Simulation summary

Formula	Space group	System	Functional	Lowest static frequency in the superlattice at 10 K by SCPH in a potential corrected to r2SCAN [cm⁻¹]	Static frequency of the softest mode that doubles the cell at 10 K by SCPH in a potential corrected to r2SCAN [cm⁻¹]	Static frequency of the lowest optical mode at Γ at 10 K by SCPH in a potential corrected to r2SCAN [cm⁻¹]	Anharmonicity σ, with zero-point motion, at 10 K by SCPH in a potential corrected to r2SCAN	Volume at 10 K by SCPH in a potential corrected to r2SCAN [Å³ per atom]	Vibrational free energy at 10 K by SCPH in a potential corrected to r2SCAN [meV per atom]
cubic Na8Li(CN2)3(N3)3	Pm-3m	temperature: 10	self-consistent phonons (a learned potential corrected by r²SCAN, on DFT's structure as the potential relaxed it when warm)	53	53	71	0.22	13.21	88.6